Computed values

PuPt(001) surface [Cmcm, #63], terminated by PuPt over PuPt
functional: r²SCAN
work function: 3.26 eV